Calculated properties

rev-vdW-DF2//r2SCAN+rVV10 gives the reaction MoOCl4 → MoOCl4* (with its Mo=O added across a bond of the surface's Si, which opens) on amorphous SiO2 with 4.1 Si-CH3 per nm² (1.45 nm² cell) (remark: not checked against measurements; may include the release of crowding strain; one patch of a glass that a learned potential made; the slab may have a lower form) a reaction energy before product desorption, relative to the separated reactants of 0.45 eV.
RPBE//rev-vdW-DF2 gives the reaction CNH2* → CNH* + H* on Si-terminated NbSi2(10-12) (remark: not checked against measurements; the surface itself rearranges) an energy of reaction with all species adsorbed separately of -0.39 eV.
rev-vdW-DF2 gives the decomposition of adsorbed RuO(Me-amd) to adsorbed Ru(Me-amd) and adsorbed O on ruthenium (0001) (Me-amd: N,N'-dimethylacetamidinate) (remark: this method puts whole depositions too far uphill) an energy of reaction with all species adsorbed separately of -0.16 eV.
optB88-vdW//rev-vdW-DF2 predicts that the reaction AlH(CH3)2F* + TaF4* → Ta(CH3)F4* + AlH(CH3)F* on Al-terminated Al3Ta(110) (remark: this method puts whole depositions too far uphill) has an energy of reaction with all species adsorbed separately of 0.07 eV.
HSE06-D3(BJ)//r2SCAN+rVV10 predicts that the reaction O-H* + HfCpCl3 → O-Hf(C5H5)Cl2* + HCl (HfCpCl3 = trichloro(cyclopentadienyl)hafnium) on model native oxide of Mo: a-MoO$_{3}$, 4.1 OH nm⁻² (1.46 nm² cell) (remark: not checked against measurements; one patch of a glass that a learned potential made) has a reaction energy before product desorption, relative to the separated reactants of -0.47 eV, a ΔE$_{rxn}$ (separated reactants → separated products) of 0.10 eV and a by-product desorption energy of 0.57 eV.
r2SCAN on r2SCAN+rVV10 geometries predicts that the reaction Si-C + HF → Si-F + H-C of one molecule with one Si-C bond in hydrogenated amorphous silicon carbon nitride (SiCN:H) with 39 at.% H (model composition Si$_{36}$N$_{22}$C$_{28}$H$_{54}$) (mean over 3 typical bonds) (remark: the same calculation in r2SCAN+rVV10 missed its lab check on reaction energies; the glass is a bond-switching model) has an energy of reaction from the separated gas molecule and glass, negative when energetically favored of -0.19 eV.
HSE06-D3(BJ)//r2SCAN+rVV10 predicts that the etch step SF4(g) → 2 F (each on 1 Al) + SF2 (on 1 N) (SF4 breaking its S-F bond) on AlN(10$\bar{1}$0) (clean surface) (0.93 nm² cell) (remark: not checked against measurements) has an energy change on forming the product from the separated reactants of -5.94 eV.
rev-vdW-DF2 predicts that the reaction ScCp2Cl* + H* → ScCpCl* + CpH* on Sc/Si-terminated ScSi(010) (axes c < a < b) (remark: this method puts whole depositions too far uphill; the program warned about an electronic state) has an energy of reaction with all species adsorbed separately of 0.96 eV.